Task: estimate the DFT-LDA result for NbVRu2 (P4/mmm).
Answer: density of states within about 0.2 eV of the Fermi level 0.926 states/eV per atom and mean Fermi velocity 3.582 10⁵ m/s

Q: What does r2SCAN+SOC give for the (11$\bar{2}$0) surface plane of Au$_{2}$AgZn (#166) (8.6 Å thick film) (remark: doubtful)?
A: The density of states within about 0.2 eV of the Fermi level is 0.263 states/eV per atom.